crystal & space group & case & theory & remark & result \\
\hline
HfAuCuZn & F-43m, #216 & (110) slab, 6.7-Å-thick slab & r2SCAN meta-GGA & - & density of electronic states g(E) within roughly 0.2 eV on either side of the Fermi level 0.589 states/eV per atom \\
MgV2O4 & I41/amd & Ta substituting for Mg, 1 in 4 & GGA-PBEsol & not the ground state & spin polarization around the Fermi energy 62.60 %; net magnetic moment of the simulation cell (spin only) 16.3 μB; largest atomic spin magnetic moment 1.638 μB \\